compound & symmetry & case & functional & result \\
\hline
Mo3InS3 & P63/m & - & PET-OMAD-S (machine-learned potential) & elastic constant C44 29.38 GPa; Poisson's ratio (Hill average) 0.213; longitudinal speed of sound in a polycrystal 3.485 km/s; transverse speed of sound in a polycrystal 2.104 km/s; elastic Debye temperature 259.5 K \\
Sn2PtS4Se2 & P3m1, no. 156 & 1 GPa & DFT-HSE06 & calculated smallest direct gap 1.791 eV \\